Simulation summary

* In1 Pd4 Sn12 (space group Im-3, no. 204): r2SCAN meta-GGA density of states at the Fermi energy 0.38 per eV per atom
* Cs1 Eu1 Mg1 Te3 (space group Cmcm, no. 63): r2SCAN+rVV10 density of states at the Fermi energy 0.46 per eV per atom
* Au1 Ba4 Cl1 I2 (space group P2/m, no. 10): r2SCAN+rVV10 density of states at the Fermi energy 0.73 per eV per atom
* Au12 Sr2 Zn5 (space group R-3m, no. 166): r2SCAN meta-GGA density of states at the Fermi energy 0.33 per eV per atom